Calculated properties

Q: What does PBEsol (partly with r2SCAN force constants) + T-matrix and Boltzmann transport give for As on Si's site in beta-Si3N4 (space group P63/m) (charge -1, As relaxed off the site, like an interstitial beside a vacancy, no free-carrier scattering, 1e20 defects/cm³, averaged over directions) (remark: the same calculation in r2SCAN missed its lab check on dopants that give free carriers; the defect's scattering is probably a little low; may not be converged in the phonon mesh; this method makes the pure crystal's conductivity far too high; a defect's relative effect may be much too large)?
A: The relative decrease in lattice thermal conductivity κL at 300 K is 58 %.

Task: estimate the PBEsol (partly with r2SCAN force constants) + T-matrix and Boltzmann transport result for Li on the In site (Li_{In}) in ZnInGaO4 (indium gallium zinc oxide) (space group R3m, rhombohedral) (ordered host, defect charge -2, defect density 1E20/cm³, carrier scattering of phonons omitted, direction-averaged) (remark: the same calculation in r2SCAN missed its lab check on dopants that give free carriers; the defect's scattering is probably a little low; the real, disordered material conducts heat much less well; probably a little high, from the phonon mesh; rough, as an atom is too loosely held to be harmonic).
Answer: relative decrease in lattice thermal conductivity κL at 300 K 21 % and additional thermal resistivity at 300 K 11 m K/kW

Q: What does HSE06 (partly with r2SCAN force constants) + T-matrix and Boltzmann transport give for Zn on the Si site (Zn_{Si}) in 4H-silicon carbide (space group P63mc, hexagonal) (4H phase, 1×10²⁰ cm⁻³ defects on Si h sites, charge state -2, without free-carrier scattering, orientationally averaged) (remark: the same calculation in r2SCAN missed its lab check on dopants that give free carriers; the defect's scattering is probably a little low; from a small supercell, whose images affect the defect strongly)?
A: The relative decrease in lattice thermal conductivity κL at 300 K is 55 % and the additional thermal resistivity at 300 K is 2.6 m K/kW.

Task: estimate the HSE06 (partly with r2SCAN force constants) + T-matrix and Boltzmann transport result for Zn at a substitutional site (Zn_{Si}) in Si (silicon) (charge state 0, 2 unpaired spins, defect concentration 1e20 cm⁻³) (remark: the same calculation in r2SCAN missed its lab check; leaves out scattering by the defect's spin or reorientation; rough, as its electronic state depends on the k-points).
Answer: relative decrease in lattice thermal conductivity κL at 300 K 59 % and additional thermal resistivity at 300 K 8.4 m K/kW

Q: What does r2SCAN + T-matrix and Boltzmann transport give for Ti on the B site (Ti_{B}) in zincblende boron phosphide (space group F-43m, cubic) (charge state +1, off-center Ti, free-carrier scattering neglected, defect concentration 1×10²⁰ cm⁻³) (remark: this method missed its lab check on dopants that give free carriers)?
A: The relative decrease in lattice thermal conductivity κL at 300 K is 69 % and the additional thermal resistivity at 300 K is 4.6 m K/kW.

Q: What does r2SCAN + T-matrix and Boltzmann transport give for F at a substitutional site (F_{C}) in C (carbon) (space group Fd-3m, cubic) (1 × 10^20 defects per cm^3, each with charge -1 and 2 unpaired electrons, no phonon scattering by free carriers) (remark: this method missed its lab check on dopants that give free carriers; leaves out scattering by the defect's spin or reorientation)?
A: The relative decrease in lattice thermal conductivity κL at 300 K is 74 % and the additional thermal resistivity at 300 K is 1.2 m K/kW.

Task: estimate the HSE06 (partly with r2SCAN force constants) + T-matrix and Boltzmann transport result for Zr on the In site (Zr_{In}) in InP (indium(III) phosphide) (1E20 defects/cc, defect charge +1, free-carrier scattering off) (remark: the same calculation in r2SCAN missed its lab check on dopants that give free carriers; the defect's scattering is probably a little low).
Answer: relative decrease in lattice thermal conductivity κL at 300 K 54 % and additional thermal resistivity at 300 K 16 m K/kW

Task: estimate the HSE06 (partly with r2SCAN force constants) + T-matrix and Boltzmann transport result for the N vacancy in c-boron nitride (1E20 defects/cc, defect charge +1, free-carrier scattering off) (remark: the same calculation in r2SCAN missed its lab check on dopants that give free carriers; the defect's scattering is probably a little low; from a small supercell, whose images affect the defect strongly; a lower structure may have been missed; this charge state may not be the stable one).
Answer: relative decrease in lattice thermal conductivity κL at 300 K 52 % and additional thermal resistivity at 300 K 1.2 m K/kW

Task: estimate the r2SCAN + T-matrix and Boltzmann transport result for Pt on Mg's site in MgO (space group Fm-3m) (charge +2, no free-carrier scattering, 1e20 defects/cm³) (remark: this method missed its lab check on dopants that give free carriers; the defect's scattering is probably a little low).
Answer: relative decrease in lattice thermal conductivity κL at 300 K 34 % and additional thermal resistivity at 300 K 9.4 m K/kW

Task: estimate the HSE06 (partly with r2SCAN force constants) + T-matrix and Boltzmann transport result for Be on the In site (Be_{In}) in InAs (indium(III) arsenide) (1E20 defects/cc, defect charge -1, free-carrier scattering off) (remark: the same calculation in r2SCAN missed its lab check on dopants that give free carriers; the defect's scattering is probably a little low).
Answer: relative decrease in lattice thermal conductivity κL at 300 K 31 % and additional thermal resistivity at 300 K 16 m K/kW

Task: estimate the PBEsol (partly with r2SCAN force constants) + T-matrix and Boltzmann transport result for N on the O site (N_{O}) in β-gallia (space group C2/m, monoclinic) (O site (CN = 3, shared by two Ga tetrahedra), charge-neutral, spin 2S = 1, 1x10^20 defects per cm³, mean over crystal directions) (remark: the same calculation in r2SCAN missed its lab check; leaves out scattering by the defect's spin or reorientation; probably a little high, from the phonon mesh).
Answer: relative decrease in lattice thermal conductivity κL at 300 K 2.7 % and additional thermal resistivity at 300 K 1.7 m K/kW

Q: What does r2SCAN + T-matrix and Boltzmann transport give for Fe on the Al site (Fe_{Al}) in AlAs (aluminum arsenide) (charge state 0, 5 unpaired spins, defect concentration 1e20 cm⁻³) (remark: this method missed its lab check; leaves out scattering by the defect's spin or reorientation)?
A: The relative decrease in lattice thermal conductivity κL at 300 K is 46 % and the additional thermal resistivity at 300 K is 8.4 m K/kW.